Computed values

ordered FeSe0.5Te0.5 (#99), -3.6% equibiaxial strain in (001), other strain components zero by DFT-LDA => net moment 0.89 μB per atom
ordered Mg0.5Cd0.25Hg0.25Te (#8), biaxially strained by +1.5% in the (001) plane by HSE06@PBE => calculated smallest direct gap 1.665 eV
Cr4InAuS8 (#216), magnetic ordering: ferromagnetic by DFT (PBEsol) => net moment 0.85 μB per atom
ordered GaAs0.2Sb0.8 (#160) by PET-MAD-S 1.6 (machine-learned potential) => elastic constant C44 28.65 GPa
ordered AlSb0.25P0.75 (#215), uniaxial [001] strain of +1% by MACE-MPA-0+D3(BJ) (machine-learned potential) => energy relative to the unstrained cell 0.465 meV/atom, uniaxial stress, positive in tension 0.690 GPa
ordered Sc0.5In0.25Al0.25N (#12), under +2.25% shear between [010] and [100] by DFT (PBE) => mean distance to the nearest neighbour 2.161 Å, shortest distance from N to its first shell of neighbours 2.127 Å, longest distance from N to its first shell of neighbours 2.328 Å
In3Cu2Pd (#160), at 4 GPa by DFT (PBE) => lattice constant a 4.307 Å, lattice constant c 21.32 Å, density 8.408 g/cm³, mean distance to the nearest neighbour 2.593 Å, mean distance from the Cu site to its 8 nearest neighbours 2.649 Å
ScGaAl2N4 (Pm) by PET-MAD-S 1.6 (machine-learned potential) => volume 11.6 Å³ per atom
CrW4 (#166), -3% equibiaxial strain in (11-20), other strain components zero by AM05 => density of states within about 0.2 eV of the Fermi level 0.538 states/eV per atom
NiCoMo2P2 (#189), at 6 GPa by DFT (PBE) => calculated band gap 0.00 eV
ordered SnS0.25Se0.75 (#6) by DFT (PBE) (remark: doubtful) => hole mass (harmonic mean over directions) 0.279 m_e
SnSiO4 (Cmmm) by PET-OMAD-S (machine-learned potential) => lowest optical phonon at the zone centre (negative if imaginary) 136.3 cm⁻¹